First-principles data

When BaO (Fm-3m) is measured, the band gap is 4.0 eV (rocksalt). B1 BaO was studied in DSH, where its calculated energy band gap equals 4.61 eV. Within HSE06 hybrid DFT, PtLa2Si3 (Pmm2) is found to have a calculated energy band gap of 0.00 eV. Al3AgAs2Te2 (P-4m2) (-0.8% isotropic strain within the (100) plane) was studied in HSE06 hybrid DFT, where its calculated energy band gap equals 1.52 eV. SrHgIn2Ge (I4mm) (-2.4% biaxial strain in the (110) plane) was studied in GGA-PBEsol, where its calculated energy band gap equals 0.00 eV. Within GGA-PBEsol, In3AlP3Sb (Pmm2) (on the lattice of In3AlAs3Sb) (remark: doubtful: the gap is so narrow that the bands may be crossed or inverted) is found to have a calculated energy band gap of 0.08 eV. Within r2SCAN+rVV10, HfCdN2 (I4_1/amd) (keeping the MgHfN2 lattice) is found to have a calculated energy band gap of 0.84 eV. Within HSEsol, AgHfSc (P2_1/m) is found to have a calculated energy band gap of 0.00 eV. MgCdZn4Se6 (Pmm2) was studied in AM05, where its calculated energy band gap equals 1.21 eV.